First-principles data

r²SCAN+rVV10 run on tetragonal Nd2NiSb4 in P-4m2 (remark: another defect is cheaper) finished: energy of the cheapest swap of two unlike atoms = 2.15 eV
HSE06 run on orthorhombic NaO4ScTi in Pmc21 finished: calculated least direct gap = 4.28 eV
r²SCAN+rVV10 run on orthorhombic AsBiMg2O6 in Cmcm finished: density-of-states mass of the electrons = 2.14 mₑ, density-of-states mass of the holes = 7.16 mₑ, electrons' least distance to the next band, among the states near their edge = 0.96 eV, electron mass in the lightest direction = 0.44 mₑ, electron mass in the heaviest direction = 32.6 mₑ, distance from the electrons' edge to the other spin's = 0.00 eV
r²SCAN+rVV10 run on triclinic C2F5LaN4Sr3 in P1 finished: magnetic moment = 0.00 μB per atom
PBEsol run on hexagonal AsTa3Te3 in P63/m, (11-20) face finished: work function = 4.61 eV
HSE06 run on Au2GaBS4 in I-4 finished: formation energy = -0.30 eV per atom
r2SCAN run on cubic CoGa2Ni in Fm-3m, (1 1 1) face finished: work function = 4.64 eV
r²SCAN, against HSE06's band edges run on tetragonal Al2SiTe in I-42d, Te-site Ge (Ge_Te) finished: defect's acceptor level, above the valence-band top = 0.38 eV, defect's deepest level, from the nearer band edge = 0.42 eV
r2SCAN run on orthorhombic SiY2Zn3 in Pmc21 finished: volume = 19.5 Å³ per atom
band alignment (HSE06, as a correction to r²SCAN+rVV10) run on monoclinic manganese bismuth selenide in C2/m, (0 0 1) face finished: limiting barrier from GaAs by HSE06 = -0.15 eV, barrier for holes from GaAs by HSE06 at the most stable face = -0.15 eV, barrier for electrons from GaAs by HSE06 at the most stable face = 0.16 eV
HSE06 run on rhombohedral CaHfN2 in R-3m finished: complexity factor of the electrons in HSE06 = 4.4, electron mass in HSE06, in the lightest direction = 0.31 mₑ, electron mass in HSE06, in the heaviest direction = 0.32 mₑ, assured complexity factor of the electrons in HSE06 = 4.4, assured density-of-states mass of the electrons in HSE06 = 0.83 mₑ, least vertical distance from the electrons' band to the next, near its edge, in HSE06, up to 5 eV = 4.95 eV
r2SCAN run on TiTa4S10 in R3m finished: shear modulus = 23 GPa, Young's modulus = 58 GPa
r2SCAN run on orthorhombic CoGaZr in Imma finished: density = 7.87 g/cm³, energy above competing phases = 89 meV/atom, cohesive energy = 4.86 eV/atom, states at Fermi level = 0.71 per eV per atom
HSE06 run on tetragonal Cd2S4Si in I-42m finished: calculated band gap = 3.29 eV
r2SCAN run on YPdTl in P-62m finished: density = 9.99 g/cm³, energy above competing phases = -31 meV/atom, cohesive energy = 4.16 eV/atom, states at Fermi level = 0.75 per eV per atom
PBEsol run on Y12Cu5Sb in Immm, (100) surface finished: work function = 3.04 eV